Simulation summary

[DFT-LDA] LuVCo4 (F-43m, no. 216): density of states within about 0.4 eV of the Fermi level = 1.620 states/eV per atom, largest spin moment on one atom = 0.000 μB
[PBEsol+U] ordered ZnSe0.25Te0.75 (R3m, no. 160): electron effective mass = 0.10 electron masses
[MACE-MPA-0 (machine-learned potential)] Au2MnRhS4 (P2, no. 3), periodic 1/1 multilayer: formation energy = -0.34 eV per atom
[DFT (PBEsol)] Ta2Si (I4/mcm): formation energy = -0.60 eV per atom; vs experiment: formation enthalpy -30 kcal/mol (298 K)
[PET-OMat-S (machine-learned potential)] ordered NbSe0.5S0.5 (Pmm2, no. 25), periodic 1/1 multilayer: shear modulus (Hill average) = 71.77 GPa, Young's modulus (Hill average) = 183.9 GPa, Poisson's ratio (Hill average) = 0.281, longitudinal speed of sound in a polycrystal = 5.707 km/s, transverse speed of sound in a polycrystal = 3.149 km/s, elastic Debye temperature = 406.1 K
[HSE06 hybrid DFT] NbW2Al (P4/mmm, no. 123): computed band gap = 0.00 eV
[DFT-LDA] Ti6WIr5 (Cmmm, no. 65) (remark: doubtful: it includes the strain energy of another functional's geometry): formation energy = -0.79 eV per atom
[HSE06 hybrid DFT] Ti6SnGeN2 (Amm2), 1 + 1 superlattice: volume = 13.9 Å³ per atom
[PET-MAD-S 1.6 (machine-learned potential)] K2Na2PoTe (P4mm, no. 99), periodic 1/1 multilayer: bulk modulus = 17 GPa
[r2SCAN meta-GGA] Ni6SnSb (P-6m2), 1 + 1 superlattice: volume = 12.6 Å³ per atom
[SevenNet-0 (machine-learned potential)] Cd2TeSSe4 (C2/m, no. 12), periodic 1/1 multilayer: formation energy = -0.12 eV per atom
[PET-OMAD-S+D3(BJ) (machine-learned potential)] Sb2S2Te, sheet, two layers, parallel, S over Sb: binding energy of the two layers = 0.572 J/m²
[DFT (PBEsol)] TiTaV2Ge2 (P4mm): volume = 14.9 Å³ per atom
[CHGNet 0.3.0 (machine-learned potential)] InCrFBrCl (Pmmm, no. 47), periodic 1/1 multilayer (remark: doubtful: it relaxed to a cell whose proportions differ from the given one's by over 8%): volume = 24.7 Å³ per atom
[r2SCAN meta-GGA] In2Te (C2/m) (remark: doubtful): density of states within about 0.4 eV of the Fermi level = 0.377 states/eV per atom
[HSE06 hybrid DFT] ZrNiCuAl (P-3m1, no. 164): volume = 14.9 Å³ per atom
[PET-OMat-S (machine-learned potential)] VNi3 (Pmmn, no. 59): bulk modulus = 204 GPa
[r2SCAN meta-GGA] WNiRh (Amm2, no. 38), periodic 1/1 multilayer: density of states within about 0.4 eV of the Fermi level = 0.663 states/eV per atom
[r2SCAN meta-GGA] FePtCo2Mn4Pd4 (P1), 2 + 2 superlattice (remark: not the ground state): volume = 14.3 Å³ per atom
[PET-MAD-S 1.6 (machine-learned potential)] Sc3Pt2 (P-3m1, no. 164): shear modulus (Hill average) = 41.08 GPa, Young's modulus (Hill average) = 109.4 GPa, elastic constant C11 = 160.2 GPa, elastic constant C12 = 80.70 GPa, elastic constant C13 = 84.96 GPa, elastic constant C33 = 152.9 GPa
[HSE06@PBE] ZrSnS4 (I-4, no. 82): computed band gap = 2.49 eV
[rVV10] Bi4TeSeS (R-3m, no. 166), periodic 2/2 multilayer: formation energy = -0.27 eV per atom
[r2SCAN meta-GGA] HfZr6In (P-6m2, no. 187): lattice constant a = 6.405 Å, lattice constant c = 5.157 Å, density = 7.618 g/cm³, mean distance to the nearest neighbour = 3.155 Å, mean distance from Zr to its 12 nearest neighbours = 3.191 Å
[BLYP] Cd3MgSe4 (R3m) (remark: doubtful: it includes the strain energy of another functional's geometry): formation energy = -0.89 eV per atom
[DFT (PBEsol)] Ti2Pd2SiGe (P21/m, no. 11), periodic 2/2 multilayer: bulk modulus = 176 GPa
[HSE12+SOC] ordered Ta0.5Nb0.5Pd (Pccm, no. 49), periodic 2/2 multilayer: computed band gap = 0.00 eV
[HSE06 hybrid DFT] molybdenum hemicarbide (Mo2C) (P-3m1, no. 164): volume = 12.2 Å³ per atom
[DFT (PBEsol)] ZrTaC2 (R-3m, no. 166), periodic 2/2 multilayer: density of states within about 0.4 eV of the Fermi level = 0.265 states/eV per atom, shear modulus (Hill average) = 207.3 GPa, Young's modulus (Hill average) = 501.3 GPa, Poisson's ratio (Hill average) = 0.209, longitudinal speed of sound in a polycrystal = 7.346 km/s, transverse speed of sound in a polycrystal = 4.454 km/s
[r2SCAN meta-GGA] Cu2AuGaS4 (I-42m, no. 121): formation energy = -0.39 eV per atom
[r2SCAN meta-GGA] U2SOTe2 (P-4m2, no. 115), periodic 1/1 multilayer: magnetic moment = 0.67 μB per atom
[DFT (PBEsol)] V3Cr3Au2 (R-3, no. 148), periodic 2/2 multilayer: density of states within about 0.4 eV of the Fermi level = 1.314 states/eV per atom
[MACE-MPA-0 (machine-learned potential)] ScCu2Ag3 (Imm2, no. 44): volume = 16.8 Å³ per atom